Computed values

| crystal | symmetry | method | energy of formation [eV per atom] |
|---|---|---|---|
| Zr₂CrAg | #123 | DFT-LDA | 0.01 |